Computed values

optPBE-vdW run on MgVGaO4 [Imma], Mn substituting for V, 1 in 4 finished: D(E) averaged from about 0.4 eV below to about 0.4 eV above EF = 0.332 states/eV per atom, spin polarisation near the Fermi level = 95.24 %, net spin magnetic moment per cell = 9.997 Bohr magnetons, largest on-site spin moment = 3.828 Bohr magnetons
DFT (r2SCAN) run on Ag2Pt, (10-11) slab, approximately 11 Å thick, {511} in cubic notation finished: D(E) averaged from about 0.2 eV below to about 0.2 eV above EF = 0.364 states/eV per atom
r2SCAN+SOC run on Ta3HfC4 [I4/mmm], vanadium dopant on a tantalum site (site 1 of 2), sublattice concentration 1/12 (remark: doubtful: it includes the strain energy of another functional's geometry) finished: substitution energy E_sub = 0.66 eV
hybrid DFT (HSE06) run on AlGa2PtLa [Imm2], (100) surface, d_slab = 8.5 Å (remark: doubtful) finished: D(E) averaged from about 0.2 eV below to about 0.2 eV above EF = 0.499 states/eV per atom
hybrid DFT (HSE06) run on NpSi [Cmcm], (001) surface, 17.0 Å film finished: WF = 3.97 eV
DFT (r2SCAN) run on ZrCa2O4 [Pbam], (100) surface, d_slab = 8.5 Å finished: ionisation energy = 5.84 eV
HISS run on Ga2MoNb2 [P4/mbm], (100) surface, d_slab = 13.5 Å (remark: doubtful: it includes the strain energy of another functional's geometry) finished: surface formation energy = 2.90 J/m^2
v2-sregTM run on AlZr4As [P4/mcc], neutral zirconium-site vacancy, supercell size: 24 atoms finished: D(E) averaged from about 0.4 eV below to about 0.4 eV above EF = 0.854 states/eV per atom
DFT (r2SCAN) run on orthorhombic InLaO3 [Pnma], hafnium dopant on an indium site, sublattice concentration 1/8 finished: length of lattice vector a = 5.972 Å, b lattice parameter = 8.284 Å, length of lattice vector c = 5.754 Å, average of the 6 shortest interatomic distances from the doping site = 2.093 Å, volume change per atom = 1.108 %
r2SCAN+D4 run on Ag2Ga2STe3 [C2], As substituting for Te (site 1 of 2), 1 in 12 finished: net spin magnetic moment per cell = 1 Bohr magnetons, largest on-site spin moment = 0.271 Bohr magnetons
hybrid DFT (HSE06) run on Rb2O [R-3m], (11-20) surface, d_slab = 4.2 Å (remark: doubtful: the cells may differ in a second way, such as a distortion that only some of them made, so their differences needn't come from the stated change) finished: electron affinity = 1.17 eV
DD-r2SCANH run on Ba2GeO4 [P2_1/m] finished: calculated maximum bandgap in the neighbourhood of the Fermi energy = 7.151 eV, calculated highest occupied to lowest unoccupied eigenvalue gap = 7.151 eV
hybrid DFT (HSE06) run on Mn3Fe4 [R3], Cu substituting for Fe (site 2 of 2), 1 in 20 finished: D(E) averaged from about 0.4 eV below to about 0.4 eV above EF = 0.411 states/eV per atom, spin polarisation near the Fermi level = -36.81 %, net spin magnetic moment per cell = 112.6 Bohr magnetons, largest on-site spin moment = 3.958 Bohr magnetons
r2SCAN-L run on RuTa3 [Pm-3n], zirconium dopant on a tantalum site, sublattice concentration 1/24 (remark: doubtful: it includes the strain energy of another functional's geometry) finished: substitution energy E_sub = 0.40 eV
DFT (PBEsol) run on Li2SrAsH [Cmcm], neutral Sr vacancy, 40-atom cell finished: calculated maximum bandgap in the neighbourhood of the Fermi energy = 1.347 eV, calculated highest occupied to lowest unoccupied eigenvalue gap = 0.000 eV
r2SCAN+D3(BJ) run on Ba3ZrRu2O9 [P63/mmc], Bi substituting for Ru, 1 in 4 finished: D(E) averaged from about 0.4 eV below to about 0.4 eV above EF = 0.401 states/eV per atom